* Rh5Pd (P4/mmm): r2SCAN length of lattice vector a 2.698 Å, c lattice constant 11.48 Å, density 12.35 g/cc, avg. NN distance rNN 2.671 Å, separation of the closest pair of atoms 2.660 Å
* TiMoReS₆ (Cm, no. 8): r2SCAN+D3(BJ) volume 17.9 A^3/atom